When rhombohedral Ba1 In1 Rh2 (space group R-3m) is calculated with vdW-DF3-opt2 (remark: doubtful: it includes the strain energy of another functional's geometry), the ΔEf is -0.30 eV atom⁻¹.
When a Ga(Cu) center in B2 PdCu (space group Pm-3m) (12.5% Ga-doped) is calculated with WC, the density of states N(E) averaged over approximately EF ± 0.4 eV is 0.486 states/eV per atom.
We ran PBEsol on the (11-20) surface of AlBN2 (space group R3m) (5.7 Å film) and found that its electron affinity (EA) is 2.71 eV.
When orthorhombic In2 Ir2 Pd1 Ti3 Zn1 (space group Amm2) is calculated with r2SCAN, the optical reflectivity at a wavelength of 589 nm is 55.87 %, the refractive index at a wavelength of 589 nm is 3.608, the extinction coefficient at 589 nm is 3.387, the refractive index at a wavelength of 193 nm is 1.294 and the extinction coefficient at 193 nm is 2.083.
We ran r2SCAN on the (1 1 0) surface plane of cubic Ni1 Y2 Zn1 (space group Fm-3m) (12.1-Å-thick slab) and found that its surface energy is 1.12 J m-2.
When Pt4In (space group I4/m) is calculated with r2SCAN+SOC, the calculated band gap is 0.00 eV.
We ran HSE06 on a neutral Pb vacancy (site 5 of 7) in Pb7SSe5Te (space group Cm) (42-atom cell) and found that its calculated widest band gap in the vicinity of the Fermi level is 0.879 eV and its calculated HOMO-LUMO gap is 0.000 eV.
We ran HSE06 on a neutral Sb vacancy in BaSrAg2Sb2 (space group P-3m1) (24-atom cell) and found that its calculated HOMO-LUMO gap is 0.000 eV.